First-principles data

## ScAl2P3 (space group P-6m2), Se substituting for P (next to 6 Al), 1 in 12
PBE results
lattice parameter along the a axis: 3.634 Å
lattice constant c: 9.104 Å
mean dopant–neighbour distance over the 6 closest atoms: 2.659 Å
change in average atomic volume: 1.133 %

## alpha-Si3N4, substitutional Bi on the Si site (site 2 of 2), 1 out of 12
PBEsol results
remark: doubtful
cell spin magnetic moment: 0.499 μ_B
highest spin moment of any atom: 0.083 μ_B

## VCsAs2Te7 (space group C2), (100) surface plane, 15.9 Å slab
PBE results
highest spin moment of any atom: 1.470 μ_B

## W2NbCN2 (space group P-6m2), (11-20) surface plane, 4.3 Å slab
PBE results
remark: doubtful: it includes the strain energy of another functional's geometry
E_surf: 3.12 J m⁻²

## Zn4SO3 (space group P-43m)
HSE06 results
calculated band gap: 1.81 eV

## LaLiSb2 (space group P4/nmm), substitutional Ca on the La site, 1 out of 8
PBEsol results
lattice parameter along the a axis: 4.342 Å
lattice constant c: 10.82 Å
mean dopant–neighbour distance over the 12 closest atoms: 3.390 Å
change in average atomic volume: -0.665 %

## Au3La2Sb (space group Pmm2), neutral Sb monovacancy, +1% biaxial strain in the (001) plane of the ordered structure, 24-atom supercell, referenced to the pure elements
PET-OMAD-S (machine-learned potential) results
ΔEf: 1.79 eV

## MnLiAs (space group P4/nmm), neutral Li monovacancy, 24-atom host supercell, chemical potentials taken from the elemental phases
PBEsol results
ΔEf: 1.34 eV

## A15 GaNb3, substitutional Si on the Ga site, 1 out of 8
r2SCAN results
remark: doubtful: it includes the strain energy of another functional's geometry
substitution energy E_sub: -0.64 eV

## IrTaSi (space group Pnma), (010) surface plane, 5.7 Å slab
PET-MAD-S 1.6 (machine-learned potential) results
E_surf: 2.97 J m⁻²

## Ni4HfY (space group F-43m)
r2SCAN results
formation energy from the elements: -0.37 eV atom⁻¹

## ordered Zr0.5Ti0.5O2 (space group Pmn21), (100) surface plane, 7.8 Å slab
PBEsol results
ionization energy: 7.38 eV

## ordered Sn0.25Ge0.625Si0.125 (space group I-4), substitutional P on the Si site, 1 out of 4
RPBE results
calculated E_LUMO − E_HOMO: 0.000 eV

## AlTi2Si2Ge (space group C2)
PW91 results
electronic density of states near the Fermi level (within about 0.4 eV): 0.565 states/eV per atom
enthalpy of mixing ΔH_mix from the Fdd2 end members TiSiGe and TiAlSi: -9.387 meV per atom

## Al3In3SbP2As3 (space group P31m)
PBE results
calculated smallest direct gap: 0.820 eV

## ZnSe, slab cut parallel to the (110) plane, thickness ≈ 8 Å
PBEsol results
ionization energy: 5.70 eV